When Cu2HgGeSe2Te2 [Amm2] is calculated with DFT (PBEsol), the ΔE vs. Fmm2 order is 0.977 meV per atom. We ran SOGGA on Zr4N4BrClI2 [C2] (remark: doubtful: it includes the strain energy of another functional's geometry) and found that its ΔE vs. Fmm2 order is -9.312 meV per atom. We ran DFT (PBEsol) on Cs2RbTaS2Se2 [Cmm2] and found that its ΔE vs. Fmm2 order is -7.458 meV per atom. When Ag2HgGeO4 [Ama2] is calculated with DFT-LDA (remark: doubtful: it includes the strain energy of another functional's geometry), the ΔE vs. Fmm2 order is 5.779 meV per atom. We ran AM05 on Ag2SbGaTe4 [C2] (remark: doubtful: it includes the strain energy of another functional's geometry) and found that its ΔE vs. Fmm2 order is 6.083 meV per atom. We ran r2SCAN meta-GGA on Ag2HgGeSe2Te2 [C2] and found that its ΔE vs. Fmm2 order is -6.730 meV per atom. When SnAl2GeP4 [Amm2] (100% unlike-species pairs, Amm2 ordering) is calculated with DFT-LDA (remark: doubtful: it includes the strain energy of another functional's geometry), the ΔE vs. Fmm2 order is 3.583 meV per atom. When Ag2ZnSnS2Te2 [Ama2] is calculated with BEEF-vdW (remark: doubtful: it includes the strain energy of another functional's geometry), the ΔE vs. Fmm2 order is 50.06 meV per atom. We ran vdW-DF2 on In2Ga2Te3S [Cmmm] (remark: doubtful: it includes the strain energy of another functional's geometry) and found that its ΔE vs. Fmm2 order is -3.015 meV per atom. When Ag2HgSnS2Se2 [Amm2] is calculated with r2SCAN meta-GGA, the ΔE vs. Fmm2 order is 0.809 meV per atom. We ran r2SCAN meta-GGA on Ag2HgGeS2Te2 [Aem2] and found that its ΔE vs. Fmm2 order is -4.126 meV per atom. When Mn3Al3SiGe2 [Aem2] is calculated with DFT-LDA (remark: doubtful: it includes the strain energy of another functional's geometry), the ΔE vs. Fmm2 order is -1.904 meV per atom. When Ag2CdSiSe2Te2 [Cm] is calculated with HSE06 hybrid DFT, the ΔE vs. Fmm2 order is -3.473 meV per atom. We ran TM on AgAuAl [Cmmm] (remark: doubtful: it includes the strain energy of another functional's geometry) and found that its ΔE vs. Fmm2 order is 13.55 meV per atom. When Zr4N4AtI3 [Amm2] is calculated with PET-MAD-S 1.6+D3(BJ) (machine-learned potential), the ΔE vs. Fmm2 order is -0.706 meV per atom. When Ag2ZnSiS2Te2 [Pm] is calculated with DFT (PBEsol), the ΔE vs. Fmm2 order is 1.465 meV per atom. When Ag2CdSnSe2Te2 [C2] is calculated with r2SCAN50 (remark: doubtful: it includes the strain energy of another functional's geometry), the ΔE vs. Fmm2 order is -10.81 meV per atom. We ran DFT (PBEsol) on Li2CdGeSe2Te2 [Ama2] and found that its ΔE vs. Fmm2 order is 93.89 meV per atom. We ran RPA@r2SCAN on Cr3FeCo4 [Pmm2] and found that its ΔE vs. Fmm2 order is 1.447 meV per atom. When Cu2HgSiSe2Te2 [Ama2] is calculated with MS-PBEl (remark: doubtful: it includes the strain energy of another functional's geometry), the ΔE vs. Fmm2 order is 36.77 meV per atom. We ran TM on Ag2HgSiSe2Te2 [Pm] (remark: doubtful: it includes the strain energy of another functional's geometry) and found that its ΔE vs. Fmm2 order is -4.667 meV per atom. We ran DFT (PBEsol) on Ag2CdSnS2Se2 [P1] and found that its ΔE vs. Fmm2 order is 76.33 meV per atom. We ran r2SCAN meta-GGA on Cu2CdGeS2Te2 [P1] and found that its ΔE vs. Fmm2 order is 16.84 meV per atom. We ran HSEsol on Zr2Ti2Si3GeTe4 [Pm] (remark: doubtful: it includes the strain energy of another functional's geometry) and found that its ΔE vs. Fmm2 order is 5.594 meV per atom.